DFT results

At the HSE06 on r2SCAN geometries level, a Ga atom (bonded to 4 O; to 5 O without the defect; 2.27 Å from the defect) at an O vacancy holding one H (charge -1; as H on metal; the missing O was bonded to 1 In, 2 Ga and 1 Zn; nearest metals Zn at 1.6 Å, In at 2.0 Å, Ga at 2.3 Å, In at 3.2 Å and Ga at 3.4 Å) in InGaZnO4 in a low-density amorphous state at 5.24 g/cm³ (remark: such values missed their lab check; a learned potential made the glass; it may ionize in a larger cell; metals trap two of the electrons, and in HSE06 such forms are almost never as stable as charge +1; the sign means little, as η is near 1) shows a nuclear quadrupole coupling constant C_Q of ⁷¹Ga of 12.3 MHz.